Within HSE06 hybrid DFT, PtMg2Si (space group P63/mmc) is found to have a N(E) within ~0.2 eV of EF of 0.178 states/eV per atom.

Within r2SCAN meta-GGA, L10 CdPt is found to have a N(E) within ~0.2 eV of EF of 0.256 states/eV per atom, an average Fermi velocity of 10.66 10⁵ m/s, a direction-averaged ωp of 7.255 eV, a basal-plane Drude plasma energy ħω_p of 6.729 eV, a c-axis Drude plasma frequency of 8.206 eV and a ρ × λ (directional average) of 11.35 10⁻¹⁶ Ω m².

Al6InSb3As4 (space group C2/m) was studied in r2SCAN meta-GGA, where its smallest first-neighbour distance of aluminum equals 2.555 Å and its maximum first-shell Al–neighbour separation r_max equals 3.015 Å.

Within DD-r²SCANH, SrH2GeO2BrCl (space group Cm) is found to have a calculated bandgap of 4.9 eV.